Simulation summary

We ran optB88-vdW//rev-vdW-DF2 on Mo(CO)2* dissociation into Mo(CO)* and CO* on N-precovered Mo(110) (10.7 N/nm²) (1.12 nm² surface supercell) (remark: the same calculation in rev-vdW-DF2 missed its lab check on clean surfaces' barriers; the surface itself rearranges; the layer has a lower arrangement that the search missed; the barrier may be too high, as the path starts above the reactants' lowest state; the layer rearranges into a higher form than its reference, and a lower one may exist) and found that its Ea from the adsorbed reactant is 1.50 eV and its Ea,rev (from separately adsorbed products) is 1.98 eV.

We ran optB88-vdW//rev-vdW-DF2 on splitting of chemisorbed AlH3Cl into adsorbed AlH3 and a chlorine adatom on Al-terminated Al3Ta(110) (remark: the same calculation in rev-vdW-DF2 missed its lab check) and found that its Ea from the adsorbed reactant is 0.11 eV.

We ran RPBE//rev-vdW-DF2 on the reaction Al(Me-amd)(CH3)2* → Al(CH3)2* + Me-amd* on Cu(111) (Me-amd: N,N'-dimethylacetamidinate) (remark: the reactant is unbound in this method, so this means little) and found that its Ea from the adsorbed reactant is 0.35 eV.

When ZnCl* → Zn* + Cl* on W(110) is calculated with r2SCAN+rVV10//rev-vdW-DF2 (remark: the same calculation in rev-vdW-DF2 missed its lab check; the saddle is mainly another motion than the bond's breaking), the Ea from the adsorbed reactant is 0.02 eV.

When the reaction RuCp2* → Ru(Cp)* + (Cp)* on Ru(0001) precovered with 10.1 O per nm² (1.59 nm² surface supercell) is calculated with optB88-vdW//rev-vdW-DF2 (remark: the same calculation in rev-vdW-DF2 missed its lab check on clean surfaces' barriers; includes a transfer of charge that depends on the cell, and is probably overstated; DFT didn't follow the whole path), the Ea from the adsorbed reactant is 1.81 eV.

When the reaction CHCH2CHC* → CCH2CHC* + H* on Ir(211) is calculated with rev-vdW-DF2 (remark: this method missed its lab check), the Ea from the adsorbed reactant is 0.27 eV.

We ran r2SCAN+rVV10//rev-vdW-DF2 on the dissociation of COH* into OH* and C* on Mo/N-terminated β-Mo2N(001) (remark: the same calculation in rev-vdW-DF2 missed its lab check) and found that its Ea from the adsorbed reactant is 0.07 eV.

We ran optB88-vdW//rev-vdW-DF2 on the reaction Rh(CH2CHCHCH2)(Cp)* → Rh(CH2CHCCH2)(Cp)* + H* on Rh(111) (remark: the same calculation in rev-vdW-DF2 missed its lab check) and found that its Ea from the adsorbed reactant is 0.76 eV and its apparent activation barrier, referenced to the gas-phase reactant is -2.04 eV.

When the reaction Al(Me-amd)(CH3)* → Al(CH3)* + Me-amd* on Ni(111) (Me-amd: N,N'-dimethylacetamidinate) is calculated with rev-vdW-DF2 (remark: this method missed its lab check), the Ea from the adsorbed reactant is 0.47 eV.

We ran RPBE//rev-vdW-DF2 on splitting of Ti(NH2)I3* into TiI3* + NH2* on the mixed nitrogen/titanium-terminated TiN(100) surface and found that its Ea from the adsorbed reactant is 1.54 eV.

When the reaction Ta(CO)* → Ta* + CO* on Si-terminated TaSi2(10-12) is calculated with r2SCAN+rVV10//rev-vdW-DF2 (remark: the same calculation in rev-vdW-DF2 missed its lab check; the surface itself rearranges), the Ea from the adsorbed reactant is 1.42 eV.

We ran optB88-vdW//rev-vdW-DF2 on the step Al(N(CH3)2)(CH3)* → Al(CH3)* + N(CH3)2* on the Al/Sc-terminated Al3Sc(111) surface (remark: the same calculation in rev-vdW-DF2 missed its lab check; the saddle has no imaginary mode on a rigid slab) and found that its Ea from the adsorbed reactant is 0.73 eV.